DFT results

r²SCAN, static, by perturbation theory run on Hg₂ZrF₆ [R3, rhombohedral] finished: static Kurtz–Perry coefficient d_KP = 6.14 pm/V, maximum static nonlinear optical coefficient d over all directions for parallel polarisations = 12.90 pm/V